Within BLYP, RuIr2Co (C2/m) is found to have a density of states N(E) averaged over approximately EF ± 0.2 eV of 1.182 states/eV per atom, an average band velocity magnitude at EF of 4.210 10⁵ m/s, a spin polarisation near the Fermi level of -5.67 % and a maximum local spin moment of 1.099 Bohr magnetons.
Within PBEsol, Hf3ZrO8 (P2/m) is found to have an orientationally averaged effective hole mass (harmonic average) of 1.944 m0.
Within Stillinger-Weber (force field), Cd7HgSe8 (P3m1) (remark: without LO-TO splitting) is found to have a highest-frequency Γ mode without LO–TO splitting of 259 cm⁻¹.
Within PBEsol, In2TeS (Ima2) (at 4 GPa) is found to have a mean atomic volume of 24.8 Å3/atom.
Within HSEsol, LaPbAlTiO6 (F-43m) ([001] axis strained uniaxially by +1%) is found to have a theoretical band gap of 3.76 eV.
rock-salt InN (Fm-3m) (at 3 GPa) was studied in PBE, where its density ρ equals 8.356 g/cc, its mean nearest-neighbour (NN) spacing equals 2.339 angstrom and its closest interatomic contact involving indium equals 2.339 angstrom. In the lab, InN (P63mc) at ambient pressure shows a density of 6.81 g/cm³ (298 K).
Within r2SCAN, Cs2PtC2 (P-3m1) (ε_biax = -1.5% in the (10-10) plane) is found to have an average electron effective mass of 0.29 m0.
YGaS2H2 (Pmm2) was studied in PET-MAD-S 1.6 (machine-learned potential), where its formation enthalpy equals -0.73 eV per atom.